Relaxed structures from a DFT study of interstitial C in Zn2SnO4 (P4122)

They can include metastable forms and reference structures, such as a clean host or a free molecule. Learned potentials proposed many of the starting structures, and made any amorphous part.

A periodic cell (CO64Sn16Zn32, charge +1, net moment 1 μB), relaxed in HSE06 with forces of up to 0.26 eV/Å left:
113
Lattice="6.133 6.133 -8.6148 6.133 -6.133 -8.6148 -6.133 6.133 -8.6148" pbc="T T T"
Zn 4.762 6.18 -23.659
O 6.073 4.615 -23.616
O 4.572 3.249 -21.586
O 4.573 6.095 -21.567
Sn 3.076 4.738 -21.504
Zn 6.139 4.784 -21.499
O 7.708 3.217 -21.44
O 2.94 4.569 -19.454
Sn 7.566 3.063 -19.377
O 6.232 4.582 -19.402
O 2.953 1.563 -19.284
O 6.221 1.57 -19.321
O 9.105 1.614 -19.281
O 2.933 7.726 -19.282
Zn 4.592 4.577 -18.298
O 1.572 0.088 -17.286
O 7.684 0.064 -17.286
O 1.593 2.949 -17.345
O 7.741 2.926 -17.319
O 1.638 9.126 -17.313
O 10.683 0.028 -17.158
O 4.552 0.078 -17.17
Zn -0.003 1.348 -17.223
Zn 6.124 1.394 -17.222
Sn 9.186 1.391 -17.206
Sn 3.065 1.457 -17.216
O 4.565 6.199 -17.174
O 1.546 6.271 -17.247
Sn 3.098 7.581 -17.235
O 4.557 2.93 -17.134
Zn 0.147 7.798 -17.099
Zn 1.548 4.594 -16.16
O 3.201 1.586 -15.162
O 9.341 1.608 -15.156
O 3.222 7.718 -15.171
Zn 4.74 0.012 -15.07
O -0.064 1.607 -15.117
O 6.064 1.569 -15.122
Sn -1.434 3.099 -15.094
Sn 4.698 3.062 -15.072
Zn 4.763 6.122 -15.084
O 3.213 -1.58 -14.987
O 6.055 -1.566 -15.007
O 9.334 -1.537 -14.954
O 3.203 4.539 -14.985
O -0.064 4.593 -14.989
O 6.071 4.551 -15.03
O -0.022 7.817 -15.049
Sn -1.442 9.277 -15.022
Zn -1.267 6.263 -14.819
Zn 1.555 1.562 -13.992
Zn 7.692 1.563 -14.001
Zn 1.624 7.705 -13.951
O 4.527 -2.949 -13.005
Zn 6.164 -1.36 -12.971
O 4.556 -0.069 -12.96
O -1.582 3.218 -13.02
O 4.551 3.188 -13.008
O 4.57 6.027 -12.997
O 7.79 -2.938 -12.853
Sn 3.054 -1.429 -12.949
Sn -3.062 4.694 -12.922
Zn 0.014 4.706 -12.89
Sn 3.067 4.673 -12.927
Zn 6.146 4.729 -12.931
O -1.559 6.071 -12.89
O 1.587 6.059 -12.861
O 1.583 -0.049 -12.843
O 7.712 -0.036 -12.842
O 1.582 3.2 -12.82
O 7.72 3.205 -12.833
Zn 4.588 7.613 -11.903
Zn 4.581 1.549 -11.819
Zn -1.545 1.582 -11.831
Zn -1.536 7.728 -11.812
O 6.259 -1.655 -10.964
O 2.932 -1.625 -10.898
O -3.2 4.548 -10.866
O 2.934 4.553 -10.861
Sn 7.646 -3.098 -10.805
Sn 1.437 3.084 -10.764
Sn 7.59 3.066 -10.779
O 0.07 4.564 -10.811
O 6.216 4.554 -10.822
Zn 1.384 6.131 -10.775
O 6.196 -4.539 -10.736
Zn 1.411 0.019 -10.742
Zn 7.467 -0.009 -10.721
O 0.083 1.585 -10.694
O 2.932 1.617 -10.63
O 6.19 1.587 -10.625
Zn 4.604 -2.322 -10.224
Zn -1.559 4.592 -9.683
Zn 4.59 4.586 -9.705
O 4.998 -0.851 -8.913
O 1.561 2.999 -8.684
O 1.59 0.102 -8.634
Zn -0.017 1.381 -8.611
Sn 2.993 1.57 -8.554
O 4.573 -3.342 -8.543
O -1.568 2.934 -8.516
O 4.586 2.953 -8.478
C 4.633 0.115 -8.367
Zn 1.566 -1.56 -7.538
Zn -4.57 4.629 -7.513
Zn 1.548 4.623 -7.494
O -0.061 1.575 -6.506
O 3.234 1.63 -6.504
Sn -1.433 3.064 -6.455
O 3.239 -1.537 -6.38
Zn 1.559 1.557 -5.369
O 1.579 -0.075 -4.254
Zn 1.389 -0.009 -2.15

A periodic cell (CO64Sn16Zn32), relaxed in HSE06 with forces of up to 0.16 eV/Å left:
113
Lattice="6.133 6.133 -8.6148 6.133 -6.133 -8.6148 -6.133 6.133 -8.6148" pbc="T T T"
O 6.105 4.526 -23.524
Zn 4.871 6.245 -23.435
O 4.516 3.196 -21.654
O 7.719 3.202 -21.459
Zn 6.138 4.689 -21.492
O 4.559 6.051 -21.501
O 2.919 4.549 -19.507
O 6.193 1.58 -19.359
O 9.023 1.596 -19.36
Sn 7.577 3.059 -19.407
O 6.209 4.55 -19.43
O 2.935 1.604 -19.324
O 2.922 7.715 -19.303
Zn 4.562 4.6 -18.332
O 1.572 9.091 -17.351
O 1.65 0.124 -17.299
O 7.631 0.063 -17.311
Zn 6.135 1.386 -17.25
Sn 9.173 1.438 -17.255
Sn 3.13 1.461 -17.278
O 7.745 2.931 -17.333
O 1.65 2.992 -17.349
O 1.557 6.227 -17.306
O 4.584 0.069 -17.2
O 4.588 2.945 -17.162
O 4.535 6.218 -17.2
Sn 3.046 7.598 -17.241
Zn 0.159 1.64 -17.127
O 11.514 -0.213 -16.817
Zn 1.539 4.625 -16.165
Zn 7.678 4.585 -16.171
O 3.231 1.592 -15.205
O 9.396 1.565 -15.156
O -0.09 7.721 -15.152
O 3.19 7.726 -15.187
Zn 4.759 -0.004 -15.104
O 6.076 1.578 -15.14
O -0.03 1.673 -15.067
Sn -1.462 3.114 -15.076
Sn 4.707 3.065 -15.094
O -0.091 4.601 -15.05
Zn 4.735 6.143 -15.1
Zn -1.402 6.165 -15.092
Sn -1.44 9.23 -15.111
O 3.201 -1.582 -15.003
O 9.365 -1.54 -15.02
O 3.202 4.549 -15.035
O 6.055 4.571 -15.044
Zn 1.621 1.552 -13.996
Zn 7.709 1.55 -14.024
Zn 1.532 7.708 -14.025
O 4.547 -2.935 -13.035
Sn 9.187 -1.451 -12.954
O 4.558 -0.079 -13.003
O -1.605 3.226 -13.019
O 4.515 3.201 -13.044
Sn 3.012 4.692 -13
Zn 6.119 4.764 -12.96
O -1.598 6.078 -13.002
O 4.527 6.054 -13
O 7.702 -2.932 -12.864
Sn 3.062 -1.448 -12.945
Zn 6.126 -1.385 -12.948
O 1.579 -0.073 -12.879
O 7.707 -0.077 -12.898
O 1.537 3.193 -12.893
O 7.735 3.192 -12.868
Zn -0.029 4.765 -12.943
O 1.536 6.071 -12.925
Zn 4.569 1.536 -11.888
Zn -1.558 7.696 -11.875
Zn 4.562 7.677 -11.858
Zn -1.574 1.592 -11.838
O 2.822 4.5 -10.989
O 2.932 -1.585 -10.88
O 0.032 4.547 -10.859
O 6.217 4.512 -10.917
O -3.22 4.556 -10.878
Sn 7.577 -3.072 -10.81
O 6.209 -1.579 -10.844
Zn 1.393 -0.011 -10.788
Zn 7.514 -0.006 -10.79
O 6.197 1.567 -10.757
Sn 1.392 3.044 -10.826
Sn 7.584 3.047 -10.807
Zn 1.359 6.123 -10.798
O 6.188 -4.552 -10.68
O 0.054 1.548 -10.736
O 2.923 1.589 -10.705
Zn 4.501 4.253 -10.001
Zn 4.582 -1.562 -9.714
Zn -1.57 4.585 -9.713
C 4.382 5.907 -8.934
O 1.577 2.929 -8.751
O 1.551 0.067 -8.688
O 4.534 0.051 -8.584
Zn -0.016 1.389 -8.633
Sn 3.045 1.426 -8.64
Zn 6.11 1.375 -8.645
O 4.562 2.855 -8.563
O 4.606 -3.199 -8.518
O -1.591 2.936 -8.544
Zn -4.616 4.621 -7.557
Zn 1.546 4.577 -7.58
O 3.187 1.611 -6.583
O -0.085 1.573 -6.537
Sn -1.448 3.071 -6.482
O 3.177 -1.567 -6.38
O -0.07 4.553 -6.431
Zn 1.546 1.553 -5.415
Sn 3.042 -1.417 -4.316
O 1.551 -0.051 -4.26
Zn 1.342 -0.01 -2.123

A periodic cell (CO64Sn16Zn32, charge +3, net moment 1 μB), relaxed in HSE06 with forces of up to 0.19 eV/Å left:
113
Lattice="6.133 6.133 -8.6148 6.133 -6.133 -8.6148 -6.133 6.133 -8.6148" pbc="T T T"
Zn 4.753 6.121 -23.691
O 4.499 3.17 -21.608
O 4.544 6.042 -21.586
O 7.71 3.19 -21.458
Zn 6.137 4.758 -21.531
O 2.867 4.622 -19.476
Sn 7.525 3.03 -19.401
O 6.181 4.547 -19.437
O 6.188 1.539 -19.323
O 2.923 1.605 -19.28
O 9.073 1.607 -19.283
O 2.927 7.735 -19.295
Zn 4.571 4.553 -18.305
O 1.564 0.065 -17.293
O 7.686 0.062 -17.297
O 1.613 2.888 -17.285
O 7.738 2.94 -17.333
O 1.259 6.034 -17.313
Sn 3.128 7.67 -17.272
O 1.617 9.084 -17.339
O 10.681 0.049 -17.16
O 4.563 0.061 -17.184
Zn -0.007 1.355 -17.208
Sn 3.078 1.409 -17.216
Zn 6.123 1.381 -17.23
Sn 9.175 1.404 -17.22
O 4.483 6.204 -17.205
Zn 0.023 7.873 -17.225
O 4.538 2.926 -17.135
Zn 7.686 4.552 -16.125
Zn 1.543 4.321 -15.941
O 3.212 1.567 -15.157
O 9.326 1.558 -15.158
O -0.072 7.708 -15.168
O 3.168 7.709 -15.232
Zn 4.726 0.007 -15.095
O -0.071 1.561 -15.108
O 6.053 1.564 -15.138
Sn 4.699 3.058 -15.072
Zn 4.713 6.126 -15.084
Sn -1.46 3.029 -15.02
O 3.207 4.54 -14.966
O 6.047 4.574 -15.045
Zn -1.307 6.127 -14.98
Sn -1.455 9.187 -15.031
O -0.088 10.671 -15.016
O -0.083 4.516 -14.918
Zn 1.562 1.534 -13.99
Zn 7.677 1.601 -14.049
Zn 1.555 7.67 -13.988
Zn 6.16 -1.373 -13.123
O 4.573 -2.914 -13.025
O -1.616 3.189 -12.979
O 4.565 3.204 -13.01
Zn 6.128 4.776 -12.951
O -1.566 6.065 -12.951
O 4.554 6.075 -12.985
Sn 3.064 -1.452 -12.948
Sn 9.196 -1.459 -12.935
O 1.583 -0.083 -12.869
O 4.6 -0.116 -12.935
O 7.691 -0.077 -12.948
O 7.711 3.232 -12.857
Zn -0.001 4.731 -12.87
Sn 3.079 4.685 -12.9
O 1.581 6.051 -12.87
O 7.612 -2.859 -12.767
O 1.607 3.178 -12.824
Zn -1.506 1.544 -11.864
Zn 4.6 1.551 -11.855
Zn 4.569 7.687 -11.856
Zn -1.565 7.665 -11.813
Zn 7.649 0.192 -11.017
O 2.855 -1.589 -10.893
O 2.924 4.538 -10.85
O -3.2 4.576 -10.872
Zn 1.379 -0.021 -10.776
Sn 1.44 3.055 -10.786
Sn 7.578 3.154 -10.811
O 0.08 4.542 -10.826
O 6.197 4.612 -10.821
Zn 1.386 6.121 -10.774
O 6.188 -4.444 -10.698
Sn 7.624 -3.044 -10.709
O 0.09 1.543 -10.697
O 6.251 1.62 -10.708
O 2.973 1.574 -10.635
O 6.237 -1.365 -10.264
Zn 4.228 -1.847 -9.672
Zn -1.537 4.605 -9.717
Zn 4.563 4.623 -9.723
C 6.265 -0.787 -9.017
O 5.066 -0.227 -8.697
O 1.674 0.05 -8.662
O 1.548 2.943 -8.712
Zn 0.003 1.347 -8.619
Sn 3.001 1.547 -8.603
O 4.541 -3.277 -8.473
O 4.536 2.92 -8.518
O -1.555 2.95 -8.546
Zn 1.544 4.597 -7.564
Zn -4.583 4.629 -7.504
O 3.248 1.503 -6.59
O -0.081 1.564 -6.542
Sn -1.449 3.058 -6.48
O -0.094 4.556 -6.484
O 3.242 -1.562 -6.385
O -2.927 4.541 -6.38
O 3.171 4.488 -6.365
Zn 1.51 1.551 -5.376
Sn 3.067 -1.419 -4.319
O 1.574 -0.043 -4.254
Zn 1.364 0.055 -2.167

A periodic cell (CO64Sn16Zn32, charge +4), relaxed in DD-RSH-CAM with forces of up to 0.14 eV/Å left:
113
Lattice="6.133 6.133 -8.6148 6.133 -6.133 -8.6148 -6.133 6.133 -8.6148" pbc="T T T"
Zn 4.744 6.119 -23.692
O 4.484 3.16 -21.62
O 4.533 6.017 -21.585
O 7.71 3.189 -21.455
Zn 6.134 4.743 -21.532
O 2.823 4.628 -19.483
Sn 7.512 3.031 -19.411
O 6.176 4.542 -19.438
O 6.204 1.541 -19.32
O 2.943 1.6 -19.263
O 9.082 1.639 -19.265
Sn 1.529 3.045 -19.34
O 2.968 7.765 -19.265
Zn 4.575 4.57 -18.293
O 7.768 2.956 -17.351
O 1.082 5.921 -17.401
O 1.574 0.09 -17.286
O 7.681 0.084 -17.301
O 1.608 2.904 -17.309
Sn 3.229 7.776 -17.271
O 1.654 9.073 -17.343
O 4.561 0.094 -17.175
O 10.673 0.056 -17.161
Zn -0.011 1.356 -17.205
Sn 3.081 1.428 -17.206
Zn 6.123 1.404 -17.227
Sn 9.171 1.397 -17.212
O 4.482 6.247 -17.207
Zn 0.057 7.921 -17.19
O 4.525 2.942 -17.12
Zn 7.68 4.562 -16.118
Zn 1.561 4.256 -15.895
O 3.192 7.745 -15.252
O 3.206 1.599 -15.165
O 9.322 1.558 -15.164
O -0.085 7.697 -15.183
Zn 4.716 0.021 -15.09
O -0.085 1.567 -15.101
O 6.039 1.58 -15.137
Sn 4.7 3.07 -15.066
Zn 4.708 6.135 -15.075
O 3.219 -1.586 -14.98
Sn -1.476 3.021 -15.02
O -0.11 4.515 -14.986
O 3.216 4.54 -14.954
O 6.035 4.578 -15.04
Sn -1.457 9.184 -15.028
O -0.102 10.658 -15.023
Zn -1.333 6.132 -14.933
Zn 7.671 1.595 -14.055
Zn 1.559 1.526 -13.981
Zn 1.566 7.671 -13.991
Zn 6.155 -1.364 -13.113
O 4.567 -2.903 -13.014
Sn 3.056 -1.453 -12.95
O -1.605 3.189 -12.994
O 4.565 3.209 -13.012
O 4.558 6.063 -12.98
Sn 9.193 -1.478 -12.948
O 1.577 -0.097 -12.873
O 4.588 -0.121 -12.922
O 7.699 -0.095 -12.947
Sn -3.06 4.694 -12.924
Zn 0.014 4.714 -12.89
Sn 3.091 4.687 -12.899
Zn 6.131 4.763 -12.945
O -1.563 6.036 -12.938
O 1.591 6.038 -12.883
O 7.62 -2.864 -12.756
O 1.616 3.192 -12.824
O 7.728 3.218 -12.832
Zn -1.464 1.537 -11.885
Zn 4.577 7.679 -11.853
Zn 4.606 1.554 -11.849
Zn -1.548 7.652 -11.813
Zn 7.776 0.224 -11.042
O 2.811 -1.586 -10.918
O 2.925 4.538 -10.861
O -3.197 4.562 -10.873
Zn 1.382 -0.02 -10.778
Sn 1.448 3.066 -10.794
Sn 7.591 3.147 -10.805
O 0.102 4.547 -10.839
O 6.214 4.584 -10.807
Zn 1.397 6.126 -10.782
O 6.216 -4.453 -10.699
O 0.115 1.555 -10.694
O 6.303 1.584 -10.685
O 2.976 1.601 -10.614
O 6.106 -1.473 -10.24
Zn 4.109 -1.967 -9.675
Zn 4.563 4.628 -9.723
Zn -1.51 4.654 -9.725
C 6.123 -0.647 -9.261
O 4.998 -0.272 -8.804
O 1.679 0.076 -8.656
O 1.548 2.97 -8.723
Zn 0.031 1.371 -8.608
Sn 2.971 1.58 -8.599
O 4.539 -3.305 -8.451
O 4.536 2.893 -8.507
O -1.49 3.014 -8.513
Zn 1.531 4.62 -7.561
Zn -4.575 4.658 -7.485
O 3.261 1.503 -6.605
O -0.088 1.579 -6.533
O -0.096 4.574 -6.462
O 3.243 -1.573 -6.366
Sn -1.43 3.082 -6.445
O 3.174 4.47 -6.362
Zn 1.508 1.523 -5.368
O 1.586 -0.072 -4.242
Zn 1.384 0.03 -2.151

A periodic cell (CO64Sn16Zn32, charge +3, net moment 1 μB), relaxed in DD-RSH-CAM with forces of up to 0.13 eV/Å left:
113
Lattice="6.133 6.133 -8.6148 6.133 -6.133 -8.6148 -6.133 6.133 -8.6148" pbc="T T T"
Zn 4.744 6.118 -23.69
O 4.489 3.163 -21.62
O 4.533 6.022 -21.588
O 7.709 3.187 -21.459
Zn 6.132 4.745 -21.534
O 2.828 4.631 -19.48
Sn 7.51 3.029 -19.415
O 6.173 4.537 -19.444
O 6.202 1.538 -19.32
O 2.945 1.605 -19.264
O 9.081 1.637 -19.267
Sn 1.523 3.049 -19.34
O 2.976 7.784 -19.286
Zn 4.578 4.576 -18.289
O 7.766 2.953 -17.354
O 1.06 5.874 -17.384
O 1.574 0.095 -17.287
O 7.68 0.08 -17.3
O 1.607 2.905 -17.308
Sn 3.215 7.754 -17.267
O 1.65 9.105 -17.343
O 4.558 0.092 -17.175
O 10.673 0.056 -17.16
Zn -0.011 1.357 -17.208
Sn 3.08 1.43 -17.206
Zn 6.121 1.4 -17.226
Sn 9.169 1.393 -17.212
O 4.511 6.241 -17.197
Zn 0.071 7.924 -17.192
O 4.528 2.938 -17.12
Zn 7.675 4.567 -16.122
Zn 1.561 4.27 -15.901
O 3.204 1.598 -15.165
O 9.317 1.558 -15.164
O -0.079 7.697 -15.186
O 3.207 7.747 -15.227
Zn 4.715 0.019 -15.089
O -0.086 1.568 -15.104
O 6.041 1.579 -15.138
Sn 4.699 3.067 -15.065
Zn 4.721 6.14 -15.074
O 3.221 -1.583 -14.978
Sn -1.478 3.02 -15.021
O -0.112 4.515 -14.981
O 3.217 4.541 -14.953
O 6.037 4.573 -15.034
Sn -1.458 9.186 -15.034
O -0.1 10.662 -15.017
Zn -1.332 6.135 -14.941
Zn 1.557 1.53 -13.98
Zn 7.67 1.596 -14.047
Zn 1.573 7.669 -13.996
Zn 6.154 -1.361 -13.105
O 4.569 -2.893 -13.007
Sn 9.194 -1.474 -12.951
O -1.606 3.196 -12.998
O 4.564 3.208 -13.014
O 4.559 6.064 -12.979
Sn 3.053 -1.448 -12.948
O 1.573 -0.094 -12.875
O 4.586 -0.116 -12.927
O 7.698 -0.091 -12.94
Sn -3.062 4.699 -12.927
Zn 0.013 4.713 -12.889
Sn 3.09 4.687 -12.896
Zn 6.133 4.765 -12.943
O -1.561 6.039 -12.942
O 1.59 6.038 -12.88
O 7.625 -2.86 -12.754
O 1.613 3.196 -12.827
O 7.725 3.224 -12.834
Zn -1.472 1.543 -11.882
Zn 4.579 7.683 -11.857
Zn 4.609 1.554 -11.845
Zn -1.55 7.655 -11.818
Zn 7.786 0.23 -11.029
O 2.801 -1.584 -10.92
O 2.926 4.542 -10.861
O -3.196 4.577 -10.877
Zn 1.373 -0.019 -10.778
Sn 1.452 3.065 -10.793
Sn 7.595 3.152 -10.802
O 0.1 4.544 -10.837
O 6.214 4.59 -10.817
Zn 1.395 6.12 -10.781
O 6.215 -4.456 -10.699
O 0.114 1.558 -10.7
O 6.303 1.581 -10.677
O 2.975 1.6 -10.626
O 6.091 -1.484 -10.257
Zn 4.091 -1.975 -9.674
Zn -1.516 4.64 -9.72
Zn 4.569 4.622 -9.72
C 6.105 -0.683 -9.255
O 4.98 -0.311 -8.794
O 1.674 0.072 -8.662
O 1.555 2.963 -8.724
Zn 0.032 1.372 -8.607
Sn 2.984 1.573 -8.604
O 4.538 -3.311 -8.451
O 4.546 2.903 -8.51
O -1.5 3.003 -8.511
Zn 1.535 4.61 -7.561
Zn -4.576 4.654 -7.492
O 3.262 1.505 -6.598
O -0.075 1.582 -6.527
O -0.093 4.577 -6.46
O 3.241 -1.572 -6.371
Sn -1.421 3.08 -6.444
O 3.175 4.478 -6.364
Zn 1.523 1.533 -5.371
O 1.588 -0.065 -4.244
Zn 1.385 0.034 -2.154

A periodic cell (CO64Sn16Zn32, charge +2), relaxed in DD-RSH-CAM with forces of up to 0.33 eV/Å left:
113
Lattice="6.133 6.133 -8.6148 6.133 -6.133 -8.6148 -6.133 6.133 -8.6148" pbc="T T T"
Zn 4.706 6.12 -23.678
O 4.521 3.169 -21.634
Zn 6.147 4.732 -21.571
O 4.552 6.035 -21.568
O 7.786 3.186 -21.467
Sn 3.07 4.674 -21.531
Zn 4.592 7.665 -20.444
O 6.279 4.489 -19.553
O 2.961 4.475 -19.484
O 6.212 1.567 -19.356
Sn 7.621 3.016 -19.443
O 2.903 1.522 -19.294
O 9.065 1.554 -19.282
O 2.964 7.728 -19.192
Zn 4.648 4.144 -18.55
O 7.733 2.929 -17.382
O 7.687 0.096 -17.286
Zn 6.091 1.33 -17.254
O 1.595 2.877 -17.327
O 1.567 9.096 -17.3
O 4.529 -0.017 -17.157
O 10.659 0.084 -17.162
Sn 3.011 1.305 -17.237
Sn 9.183 1.436 -17.223
O 1.658 6.227 -17.231
Zn -0.001 7.501 -17.215
O 4.492 2.677 -17.144
Sn 3.006 7.691 -17.149
C 5.119 5.194 -16.902
O 4.685 6.39 -16.824
Zn 1.511 4.537 -16.16
Zn 1.517 10.725 -16.1
O 5.692 4.794 -15.815
O 3.139 1.509 -15.167
O 9.301 1.589 -15.177
O -0.117 1.555 -15.12
O 6.023 1.674 -15.115
Sn -1.466 3.037 -15.067
Sn 4.524 2.985 -15.122
Zn -1.398 6.121 -15.075
O -0.091 7.696 -15.13
O 3.217 7.792 -15.124
Sn -1.452 9.182 -15.059
O 9.339 -1.602 -14.96
O 6.074 -1.5 -15.002
Zn 4.748 0.027 -15.05
O -0.114 4.529 -15.024
O 3.167 4.496 -14.971
O -0.107 10.675 -15
O 3.201 -1.554 -14.947
Zn 4.732 6.466 -14.706
Zn 1.498 1.514 -13.989
Zn 7.667 1.537 -13.983
Zn 1.514 7.682 -13.979
O 4.613 3.273 -13.098
O 4.564 -2.895 -13.001
O 4.575 -0.067 -12.954
O -1.64 3.186 -13.024
O -1.629 6.012 -12.993
Sn 3.078 -1.418 -12.892
Zn 6.154 -1.373 -12.872
Zn -0.036 4.724 -12.925
Sn 3.02 4.666 -12.934
O 1.561 6.028 -12.887
O 4.547 6.019 -12.871
O 7.728 -2.93 -12.799
O 1.58 -0.085 -12.844
O 7.733 -0.08 -12.829
O 1.595 3.173 -12.825
O 7.661 3.201 -12.807
Zn 6.064 4.691 -12.689
Zn -1.563 7.629 -11.871
Zn 4.62 1.542 -11.826
O 2.948 -1.61 -10.854
O -3.224 4.524 -10.886
O 2.935 4.525 -10.895
Sn 7.59 -3.096 -10.757
O 6.266 -1.578 -10.778
Zn 1.357 -0.003 -10.771
Sn 1.462 3.058 -10.786
O 0.089 4.533 -10.841
Zn 1.388 6.112 -10.772
O 6.22 -4.569 -10.713
Zn 7.583 -0.016 -10.729
O 0.082 1.588 -10.659
O 2.962 1.618 -10.679
O 6.251 1.56 -10.689
Sn 7.59 3.054 -10.744
O 6.214 4.525 -10.731
Zn 4.615 -1.564 -9.7
Zn -1.548 4.562 -9.731
Zn 4.551 4.585 -9.645
O 1.581 0.156 -8.692
O 1.643 2.983 -8.725
O -4.627 6.162 -8.667
Zn 6.103 -4.744 -8.607
O 4.555 0.071 -8.566
Sn 3.111 1.47 -8.64
O 4.515 -3.208 -8.504
Zn 0.129 1.653 -8.529
O -1.582 2.924 -8.476
O 4.561 2.926 -8.498
Zn 1.842 -1.535 -7.8
Zn 1.574 4.626 -7.517
O 3.208 1.579 -6.581
O 3.173 -1.618 -6.377
O -0.04 1.717 -6.443
Sn -1.431 3.187 -6.432
Zn 1.607 1.568 -5.345
Sn 3.017 -1.473 -4.325
O 1.485 -0.153 -4.317
Zn -1.55 1.612 -3.167
Zn 1.38 -0.016 -2.152

A periodic cell (CO64Sn16Zn32, charge +1, net moment 1 μB), relaxed in DD-RSH-CAM with forces of up to 0.23 eV/Å left:
113
Lattice="6.133 6.133 -8.6148 6.133 -6.133 -8.6148 -6.133 6.133 -8.6148" pbc="T T T"
Zn 4.75 6.177 -23.659
O 6.06 4.607 -23.62
O 4.563 3.247 -21.598
O 4.566 6.072 -21.564
Sn 3.077 4.726 -21.506
Zn 6.14 4.771 -21.5
O 7.714 3.217 -21.43
O 2.947 4.56 -19.464
Sn 7.58 3.065 -19.382
O 6.25 4.574 -19.401
O 2.951 1.569 -19.272
O 6.239 1.577 -19.324
O 9.114 1.625 -19.27
O 2.935 7.739 -19.267
Zn 4.602 4.582 -18.293
O 1.607 2.947 -17.357
O 1.581 0.106 -17.286
O 7.694 0.087 -17.285
O 7.752 2.927 -17.334
O 1.645 9.124 -17.326
O 10.679 0.045 -17.158
O 4.547 0.098 -17.172
Zn 0.001 1.362 -17.218
Zn 6.128 1.406 -17.222
Sn 9.191 1.402 -17.206
Sn 3.067 1.464 -17.214
O 4.56 6.219 -17.174
O 1.558 6.293 -17.245
Sn 3.101 7.593 -17.23
O 4.55 2.927 -17.12
Zn 0.153 7.811 -17.099
Zn 1.542 4.601 -16.164
O 3.202 1.595 -15.172
O 9.341 1.614 -15.166
O 3.221 7.727 -15.179
Zn 4.729 0.014 -15.069
O -0.081 1.611 -15.113
O 6.047 1.577 -15.122
Sn -1.441 3.096 -15.093
Sn 4.688 3.063 -15.069
Zn 4.752 6.121 -15.082
O -0.04 7.819 -15.055
O 3.213 -1.586 -14.974
O 6.038 -1.569 -15.006
O 3.202 4.532 -14.975
O 6.053 4.544 -15.029
O -0.078 4.586 -14.989
Sn -1.449 9.28 -15.019
O 9.336 -1.544 -14.943
Zn -1.271 6.262 -14.816
Zn 1.55 1.559 -13.99
Zn 7.686 1.557 -13.998
Zn 1.615 7.704 -13.95
O 4.521 -2.943 -13.015
Zn 6.166 -1.372 -12.965
O 4.549 -0.09 -12.957
O -1.59 3.221 -13.033
O 4.541 3.191 -13.02
O 4.566 6.008 -12.995
Sn 3.052 -1.441 -12.944
Sn -3.064 4.681 -12.921
Zn 0.014 4.693 -12.889
Sn 3.068 4.664 -12.93
Zn 6.147 4.716 -12.93
O 1.594 6.041 -12.863
O -1.567 6.051 -12.892
O 7.801 -2.94 -12.839
O 1.589 -0.067 -12.845
O 7.72 -0.057 -12.845
O 1.589 3.203 -12.805
O 7.728 3.205 -12.82
Zn 4.599 7.605 -11.91
Zn 4.587 1.545 -11.823
Zn -1.543 1.574 -11.838
Zn -1.532 7.718 -11.81
O 6.282 -1.66 -10.958
O 2.939 -1.637 -10.907
O -3.197 4.539 -10.876
O 2.933 4.547 -10.876
Sn 7.655 -3.096 -10.803
Sn 1.447 3.08 -10.762
Sn 7.599 3.07 -10.781
O 6.23 4.548 -10.817
O 0.088 4.557 -10.812
Zn 1.396 6.13 -10.774
O 6.214 -4.528 -10.735
Zn 1.421 0.02 -10.741
Zn 7.481 -0.005 -10.722
O 0.095 1.593 -10.699
O 2.93 1.628 -10.623
O 6.209 1.597 -10.631
Zn 4.62 -2.337 -10.222
Zn -1.552 4.598 -9.681
Zn 4.591 4.591 -9.7
O 4.962 -0.848 -8.936
O 1.564 3.009 -8.695
O 1.59 0.126 -8.63
Zn -0.019 1.396 -8.615
Sn 2.981 1.591 -8.557
O 4.568 -3.347 -8.525
O -1.57 2.934 -8.502
O 4.574 2.947 -8.46
C 4.587 0.098 -8.39
Zn 1.557 -1.552 -7.54
Zn -4.571 4.636 -7.517
Zn 1.539 4.636 -7.495
O -0.079 1.583 -6.505
O 3.229 1.65 -6.517
Sn -1.441 3.064 -6.451
O 3.233 -1.554 -6.365
Zn 1.552 1.553 -5.366
O 1.589 -0.094 -4.255
Zn 1.399 -0.011 -2.152
